First-principles data

We ran r2SCAN on cerium dioxide [#225] (fluorite-type structure, in shear on (001) along [100], other stresses relaxed) and found that its volume change (at 21% shear strain) is 3.2 % and its volume change (at 24.5% shear strain) is 4.3 %.